Calculated properties

compound & theory & remark & log10 of the forward rate constant in s⁻¹ (200 °C) & log10 of the forward rate constant in s⁻¹ (300 °C) & log10 of the forward rate constant in s⁻¹ (400 °C) & log10 of the backward rate constant in s⁻¹ (300 °C, per site at unit coverages) \\
\hline
reaction Mo(CH3NCH2)* → Mo* + CH3NCH2* on Mo/N-terminated β-Mo2N(001) & harmonic transition-state theory on rev-vdW-DF2 & this method missed its lab check on barriers; the barrier may be too low, as DFT didn't follow the whole path & 6.4 & 7.7 & 8.6 & 6.8 \\